## HfZrSe4 (space group Cmmm), at 4 GPa
PET-MAD-S 1.6 (machine-learned potential) results
volume: 24.9 Å³ per atom